Computed values

Compound  Functional  Remark  Calculated slab band gap [eV]
amorphous SiO2/largely crystalline HfO2 stack with an Sr–Ca oxide layer, 75% Sr and 25% Ca  r²SCAN with HSE06's opening  a learned potential made the glass  4.699
amorphous SiO2/largely crystalline HfO2 stack with an Tb–Ti oxide layer, 75% Tb and 25% Ti  r²SCAN with HSE06's opening  a learned potential made the glass; 4f levels left out  4.547
amorphous SiO2/largely crystalline HfO2 stack with an Te–Dy oxide layer, 75% Te and 25% Dy  r²SCAN with HSE06's opening  a learned potential made the glass; 4f levels left out  4.021
amorphous SiO2/largely crystalline HfO2 stack with an W–Nb oxide layer, 75% W and 25% Nb  r²SCAN with HSE06's opening  a learned potential made the glass  3.826
SiO2(amorphous)/HfO2(largely crystalline) with a layer of TiO_x containing 10.9×10¹⁴ cations/cm²  r²SCAN with HSE06's opening  a learned potential made the glass; this method failed its lab check  4.192
amorphous SiO2/largely crystalline HfO2 stack with an Ga–Zr oxide layer, 50% Ga and 50% Zr  r²SCAN with HSE06's opening  a learned potential made the glass  5.101
SiO2(amorphous)/HfO2(largely crystalline) with a layer of DyO_x containing 10.9×10¹⁴ cations/cm²  r²SCAN with HSE06's opening  a learned potential made the glass; this method failed its lab check; 4f levels left out  4.933
amorphous SiO2/largely crystalline HfO2 stack with an Ce–Po oxide layer, 50% Ce and 50% Po  r²SCAN with HSE06's opening  a learned potential made the glass  2.635
amorphous SiO2/largely crystalline HfO2 stack with an Gd–Zr oxide layer, 75% Gd and 25% Zr  r²SCAN with HSE06's opening  a learned potential made the glass; 4f levels left out  5.067
amorphous SiO2/largely crystalline HfO2 stack with an B–Ce oxide layer, 75% B and 25% Ce  r²SCAN with HSE06's opening  a learned potential made the glass  2.750
amorphous SiO2/largely crystalline HfO2 stack with an Lu–Rb oxide layer, 75% Lu and 25% Rb  r²SCAN with HSE06's opening  a learned potential made the glass  4.808
amorphous SiO2/largely crystalline HfO2 stack with an V–Nb oxide layer, 75% V and 25% Nb  r²SCAN with HSE06's opening  a learned potential made the glass  3.106